tantalum niobium silicide (Ta3Nb3Si2) [R32]
functional: MACE-MPA-0 (machine-learned potential)
remark: without LO-TO splitting
top zone-centre optical mode: 268 cm^-1